First-principles data

| compound | symmetry | method | heat of formation [eV per atom] |
|---|---|---|---|
| OsLiSi2O6 | Fm-3m, #225 | MACE-MPA-0 (machine-learned potential) | -0.8 |